First-principles data

4H-silicon carbide (P63mc), chlorine-vacancy pair (Cl(C)–V(Si)), on a hexagonal C lattice site and a quasi-cubic Si lattice site, total spin moment 1 μB in the 0 charge state and 0 μB in the -1 charge state | DD-r2SCAN | generalized coordinate change ΔQ, charge states 0/-1: 0.81 amu^½ Å | maximum atomic displacement between charge states 0 and -1: 0.08 Å
α-alumina (R-3c), yttrium-vacancy pair (Y(Al)–V(O)), net magnetization 1 μB (q = -1), 0 μB (q = -2) | r2SCAN (remark: the spin is unsure) | generalized coordinate change ΔQ, charge states -1/-2: 1.55 amu^½ Å | maximum atomic displacement between charge states -1 and -2: 0.18 Å